Computed values

formula; symmetry; case; functional; remark; result
TaMoSn2S8; No. 25; -; rev-vdW-DF2; doubtful: it relaxed to a cell whose proportions differ from the given one's by over 8%; density of electronic states g(E) within roughly 0.4 eV on either side of the Fermi level 0.448 states/eV per atom
In3Ga3N4Sb2; No. 156; -; TPSS; -; density of electronic states g(E) within roughly 0.4 eV on either side of the Fermi level 0.248 states/eV per atom
Ti3Nb2VN6; Amm2; +3% biaxial strain in the (001) plane; DFT (PBEsol); -; density of electronic states g(E) within roughly 0.4 eV on either side of the Fermi level 0.480 states/eV per atom
AuCuSn2; P3m1; -2% uniaxial strain along [0001]; DFT (r2SCAN); -; "density of electronic states g(E) within roughly 0.4 eV on either side of the Fermi level 0.314 states/eV per atom; applied uniaxial stress (σ > 0 for tension) -3.258 GPa"
TaNb2N3; C2/m; at 7.5 GPa; DFT (PBE); -; density of electronic states g(E) within roughly 0.4 eV on either side of the Fermi level 0.402 states/eV per atom
MoAl5; No. 182; -; DFT (LDA); -; density of electronic states g(E) within roughly 0.4 eV on either side of the Fermi level 0.194 states/eV per atom
NiCu9Al2; P-3m1; at 2.5 GPa; DFT (PBE); -; density of electronic states g(E) within roughly 0.4 eV on either side of the Fermi level 0.370 states/eV per atom
W2MoO9; No. 123; -; TPSS; -; density of electronic states g(E) within roughly 0.4 eV on either side of the Fermi level 0.099 states/eV per atom
TaNbN2; No. 174; -; DFT (r2SCAN); -; density of electronic states g(E) within roughly 0.4 eV on either side of the Fermi level 0.065 states/eV per atom
Co2NiSi6; No. 63; -; DFT (PBE); -; "density of electronic states g(E) within roughly 0.4 eV on either side of the Fermi level 0.272 states/eV per atom; ΔE vs. I4/mmm order -3.220 meV atom⁻¹"
V6O13; C2/m; -1.5% biaxial strain in the (001) plane; r2SCAN+rVV10; -; "density of electronic states g(E) within roughly 0.4 eV on either side of the Fermi level 0.220 states/eV per atom; degree of spin polarisation around E_F 96.19 %; largest local magnetic moment (spin contribution) 0.770 μ_B"
LiNb2O4; Fd-3m; -; DFT (PBEsol); -; density of electronic states g(E) within roughly 0.4 eV on either side of the Fermi level 0.415 states/eV per atom
VReS4; No. 164; +1.5% biaxial strain in the (0001) plane, other dimensions held; DFT (LDA); -; "density of electronic states g(E) within roughly 0.4 eV on either side of the Fermi level 0.789 states/eV per atom; largest local magnetic moment (spin contribution) 0.003 μ_B"
La4Mn3FeSi4; No. 25; -1.5% biaxial strain in the (001) plane; DFT (PBEsol); -; "density of electronic states g(E) within roughly 0.4 eV on either side of the Fermi level 0.838 states/eV per atom; degree of spin polarisation around E_F -34.22 %; largest local magnetic moment (spin contribution) 1.867 μ_B; strain-induced change in total energy 2.625 meV atom⁻¹; mean in-plane stress σ_∥ (positive = tensile) -1.681 GPa"
Nb3AlC2; No. 194; -; DFT (PBEsol); -; density of electronic states g(E) within roughly 0.4 eV on either side of the Fermi level 0.286 states/eV per atom
Cr2OSe; P-4m2; no spin; LDA+U; -; density of electronic states g(E) within roughly 0.4 eV on either side of the Fermi level 0.653 states/eV per atom